Calculated properties

| compound | space group | system | lab value | theory | remark | result |
|---|---|---|---|---|---|---|
| MgCdZnO3 | P3m1 | (11-20) surface, 10.1 Å film | - | GGA-PBE | - | electron affinity χ 4.47 eV |
| diamond-cubic germanium | - | V_Ge^×, 32-atom supercell, referenced to the pure elements | Ge (Fd-3m): vacancy formation energy = 2 eV (quenching) | GGA-PBE | doubtful: it includes the strain energy of another functional's geometry | E_f 2.01 eV |